DFT results

With r2SCAN with HSE06 band edges, we obtain for H_i in KTP-type KSnO5P (in the growth that favours it most) a formation energy with the Fermi level at midgap of 0.21 eV. Calculations on V_S in SnKPS4 [P2_1/c, no. 14] (site 4e at 0.13 0.08 0.93, in the growth that favours it most) with r2SCAN with HSE06 band edges (remark: further charges may be stable) yield a formation energy with the Fermi level at midgap of 0.84 eV. Calculations on N_Te in Ag2La2O2TeSe [P4mm, no. 99] (in the growth that favours it most) with r2SCAN with HSE06 band edges yield a formation energy with the Fermi level at midgap of 3.96 eV. Calculations on F_O in Sc2Mo3O12 (scandium molybdate) [Pbcn, no. 60] (site 8d at 0.17 0.36 0.2, in the growth that favours it most) with r2SCAN with HSE06 band edges (remark: further charges may be stable) yield a formation energy with the Fermi level at midgap of 0.30 eV.